{"formula": "transgranular (lattice) diffusion of Re in fcc Rh", "xc": "PBEsol", "remark": "the same calculation in r2SCAN missed its lab check; not relaxed in its magnetic state", "E_m(Re_Rh–V_Rh) [eV]": 2.84}